crystal  space group  case  functional  result
AlN (aluminum nitride)  P63mc  ordered substitutional alloy with Ca occupying 1/8 of the Al sites, wurtzite structure, neutral Al7CaN8 cell of symmetry Cm  r2SCAN  lattice constant a_avg expressed for the parent unit cell 3.181 Å; mean lattice constant b (of the host's cell) 3.17 Å; average c-axis length normalized to the host unit cell 5.100 Å; mean cell angle β (of the host's cell) 90.71 degrees; mean cell angle γ (of the host's cell) 119.88 degrees; local magnetic moment on Ca 0.07 μB
Si (silicon)  Fd-3m  ordered substitutional alloy with As occupying 1/32 of the Si sites, neutral Si31As cell of symmetry I-43m  RPBE  lattice constant a_avg expressed for the parent unit cell 5.499 Å
GaN (gallium nitride)  P63mc  ordered substitutional alloy with Sc occupying 1/2 of the Ga sites, wurtzite structure, neutral GaScN2 cell of symmetry P3m1, Sc fills whole (0001) planes  PBEsol  lattice constant a_avg expressed for the parent unit cell 3.359 Å; average c-axis length normalized to the host unit cell 5.226 Å
GaAs (gallium arsenide)  F-43m  ordered substitutional alloy with P occupying 1/4 of the As sites, neutral Ga4As3P cell of symmetry P-43m  RPBE  lattice constant a_avg expressed for the parent unit cell 5.741 Å
InP (indium phosphide)  F-43m  ordered substitutional alloy with C occupying 1/8 of the In sites, neutral In7CP8 cell of symmetry F-43m  r2SCAN  lattice constant a_avg expressed for the parent unit cell 5.737 Å; misfit volume per C solute atom with respect to the pure host -34.4 Å³
Ge (germanium)  Fd-3m  ordered substitutional alloy with Si occupying 1/2 of the Ge sites, neutral GeSi cell of symmetry F-43m  r2SCAN  lattice constant a_avg expressed for the parent unit cell 5.546 Å; misfit volume per Si solute atom with respect to the pure host -3.2 Å³